Simulation summary

compound & functional & remark & electron injection barrier [eV] & hole injection barrier [eV] \\
\hline
NbAu$_2$(11$\bar{2}$0) [P6/mmm] deposited on In$_4$Se$_3$(010) [Pnnm] & r2SCAN+rVV10 with HSE06 band edges & this method failed a lab check: a barrier's change between two metals on one substrate & 0.15 & 0.48 \\
Y$_2$C$_3$(110) [I$\bar{4}$3d] deposited on SrBiO$_3$(010) [P2$_1$/c] & r2SCAN+rVV10 with HSE06 band edges & this method failed a lab check: a barrier's change between two metals on one substrate & -0.61 & 1.70 \\